DFT results

We ran RPBE on the Ru-decorated Σ9 (114)[1$\bar{1}$0] symmetric tilt grain boundary in bcc W (GB solute coverage = 1.17 atoms nm⁻²) (remark: the same calculation in r2SCAN missed its lab check) and found that its E$_{seg}$ at the most stable site (reference: most stable site in bulk W, negative = bound) is -1.37 eV.